DFT results

Crystal  Space group  System  Theory  Remark  Result  experiment
Co4CuNiAl2  Cmmm  -  PBEsol  -  density of states within about 0.2 eV of the Fermi level 1.331 states/eV per atom; spin polarisation near the Fermi level -67.18 %; largest spin moment on one atom 1.083 μB  -
Zr4VO3N2  R-3m  -  MS-B86bl  -  density of states within about 0.2 eV of the Fermi level 0.309 states/eV per atom; largest spin moment on one atom 2.200 μB  -
ScPdNS  P4/mmm, #123  -  r2SCAN+SOC  -  density of states within about 0.2 eV of the Fermi level 0.250 states/eV per atom  -
holmium digallide (HoGa2)  Fd-3m, #227  -  PBEsol+SOC  -  density of states within about 0.2 eV of the Fermi level 1.662 states/eV per atom; largest spin moment on one atom 3.420 μB; largest orbital moment on one atom, in size 3.797 μB  HoGa2 (P6/mmm): ordered moment = 9.5 μB (for Ho, 4.2 K)
HfTa2Te6  C2/m, #12  under 2 GPa pressure  r2SCAN+D3(BJ)  -  density of states within about 0.2 eV of the Fermi level 0.514 states/eV per atom  -
Mg3Ni2PdGa3  P-6, #174  under uniaxial strain of +1% in the [11-20] direction  optPBE-vdW  doubtful: it relaxed to a cell whose proportions differ from the given one's by over 8%  density of states within about 0.2 eV of the Fermi level 0.465 states/eV per atom; energy relative to the unstrained cell 0.295 meV/atom; uniaxial stress, positive in tension 0.497 GPa  -
Sn3Si2  R-3m, #166  (0001)-plane biaxial strain: +1%  vdW-DF-C09  -  density of states within about 0.2 eV of the Fermi level 0.044 states/eV per atom; energy relative to the unstrained cell 2.071 meV/atom; mean in-plane stress, positive in tension 1.168 GPa  -
Cr2Pd3Ir3  Fmmm, #69  -  PBEsol  -  density of states within about 0.2 eV of the Fermi level 1.086 states/eV per atom; spin polarisation near the Fermi level 43.22 %; shear modulus (Hill average) 147.4 GPa; Young's modulus (Hill average) 374.0 GPa; largest spin moment on one atom 2.144 μB; Poisson's ratio (Hill average) 0.269  -